Calculated properties

We ran HSE06 ΔSCF on r2SCAN+rVV10 geometries on a C atom (bonded to 3 H and Si; one of 2 alike) of intact adsorbed SiMe2(NMe2)2 on amorphous HfO2 with 6.7 OH per nm² (coverage 0.84 per nm²) (remark: not checked against measurements; one small patch, and a learned potential made the glass) and found that its core-level C 1s binding-energy shift (relative to C bonded to 3 H and Si in gaseous SiMe2(NMe2)2) is -0.90 eV.
We ran PBEsol ΔSCF on r2SCAN+rVV10 geometries on a C atom (in C6H15HfN2; bonded to 3 H and C; 2.5 Å above the adsorbate-free surface's top heavy atom) of the adsorbed product of the step O-Hf(NEtMe)3* → O-Hf(NEtMe)(NMeCHMe)* + HNEtMe (earlier: Hf(NEtMe)4 binds at O-H and loses NEtMe as HNEtMe) on α-cristobalite SiO2(101) with 4.9 single silanols per nm² (coverage 0.61 per nm²) (remark: not checked against measurements; the product may have lower forms) and found that its core-level C 1s binding-energy shift (relative to C bonded to 3 H and C in gaseous Hf(NEtMe)4) is -0.77 eV.
When the substitutional Mo-F pair (both on Cu sites) in Cu [Fm-3m, cubic] (108-site supercell, 2.10 Å apart, on lattice sites 2.53 Å apart, sharing 4 host neighbours) is calculated with DFT (r2SCAN), the shortest F-Cu distance is 2.40 Å and the displacement of F off the lattice site is 0.35 Å.
We ran rev-vdW-DF2 on an ordered monolayer of the amine C12H27N (R-NH2 → RNH2*, R = dodecyl) on bare α-Al2O3(0001) (5.11 molecules per nm², 1 per cell) (remark: not checked against measurements) and found that its reaction energy per molecule (from the uncoated surface and the gas, negative if favourable) is -2.33 eV and its reaction energy per area (from the uncoated surface and the gas, negative if favourable) is -11.9 eV/nm².
We ran harmonic transition-state theory on rev-vdW-DF2 on the decomposition of surface-bound CH2C(OH)CHCO to surface-bound CH2C(O)CHCO and hydrogen adatom on Ru(0001) (remark: this method missed its lab check on barriers) and found that its log10 of the forward rate constant in s⁻¹ (200 °C) is 9.4, its log10 of the forward rate constant in s⁻¹ (300 °C) is 10.0, its log10 of the forward rate constant in s⁻¹ (400 °C) is 10.4, its log10 of the backward rate constant in s⁻¹ (300 °C, per site at unit coverages) is 4.4 and its log10 of the reaction probability per collision from the gas (300 °C) is 0.0.
We ran DFT (r2SCAN) on the point defect In_Sc in cubic Sc2O3 [Ia-3, cubic] (on the 8a site with 6 O neighbours at a mean 2.12 Å) and found that its distance from the In atom to its nearest neighbour, O (charge 0) is 2.16 Å, its displacement of the In atom from the lattice site (charge 0) is 0.00 Å, its distance from the In atom to its nearest neighbour, O (charge -2) is 2.46 Å and its displacement of the In atom from the lattice site (charge -2) is 0.54 Å.
When an O atom (neighbours Zn at 1.99 Å (which has 4 O), In at 2.20 Å (5 O), In at 2.21 Å (6 O), In at 2.28 Å (6 O)) in a-In–Ga–Zn–O with cation ratio In:Ga:Zn = 4:2:3 (defect-free, quenched sample 4, 1 eV broadening, energy scale calibrated to ZnO's measured peak) is calculated with r2SCAN with a full core hole (remark: such values missed their lab check; a learned potential made the glass), the onset of the O K-edge absorption (where the cross-section reaches 0.25 Mb) is 531.42 eV, the centroid of the O K-edge absorption (over 528 to 548 eV) is 538.21 eV, the peak energy of the O K-edge absorption (1st of 4 peaks) is 532.8 eV, the peak energy of the O K-edge absorption (2nd of 4 peaks) is 535.2 eV, the peak energy of the O K-edge absorption (3rd of 4 peaks) is 537.4 eV and the peak energy of the O K-edge absorption (4th of 4 peaks) is 540.0 eV.
We ran DFT (r2SCAN) on an O atom (neighbours Ga at 1.89 Å (which has 4 O), Zn at 2.01 Å (4 O), Zn at 2.11 Å (4 O), In at 2.17 Å (5 O); 2.4 Å from the defect) at an O vacancy holding one H (charge +1; as H on metal; the missing O was bonded to 2 In and 1 Zn; nearest metals In at 2.1 Å, In at 2.1 Å, Zn at 2.3 Å, Ga at 2.9 Å and Zn at 3.1 Å) in non-crystalline InGaZnO4 (remark: not checked against measurements; a learned potential made the glass; the structure isn't a minimum in HSE06; without the cell's charged background, about 0.2 eV higher per unit of positive charge; with the core hole its sign may differ) and found that its initial-state O 1s binding-energy shift (relative to its element's mean in the defect-free film) is 0.81 eV and its initial-state O 1s binding-energy shift (relative to the same atom without the defect) is 0.79 eV.
When a 2-atom Cu cluster on monolayer MoTe2 (lowest form found, unreacted with the surface) is calculated with HSE06+D3(BJ)//r2SCAN+rVV10 (remark: the same calculation in r2SCAN+rVV10 missed its lab check), the binding energy per atom against isolated adatoms (positive if bound) is 0.16 eV, the energy to detach one atom as an isolated adatom is 0.32 eV and the binding energy per atom against free atoms (positive if bound) is 1.78 eV.
We ran PBEsol on r2SCAN geometries on the point defect Sn_Al in CuAl2 [I4/mcm, tetragonal] (remark: not checked against measurements) and found that its solution energy (against bulk Sn and bulk Al) is 0.54 eV.
When the single Shockley stacking fault (3,1) on (0001) in SiC [P63mc] (4H polytype, Zhdanov numbers counted towards the Si face, under 3% tensile strain along the plane's normal, counting the work against that constant stress) is calculated with HSE06 on r2SCAN geometries, the step in an electron's potential energy across the fault (going towards the cation face) is -0.004 eV.
When the NiSi(010)/F/NiSi(010) sandwich (MnP-type NiSi, 3.5 F atoms per nm²) (listed from the bottom up, close-packed rows parallel) is calculated with DFT (r2SCAN) (remark: this method missed its lab check; an idealized interface; the parted faces rebuild), the work of separation (at the weakest cut) is 2.24 J/m².